With BEEF-vdW, we obtain for Hf8Ti4OsRu3 [I4/mmm] (remark: doubtful: the cell and its end members may not have kept one structure) an energy of mixing from Hf2TiRu and Hf2TiOs in the P4/mmm structure of -0.744 meV/atom.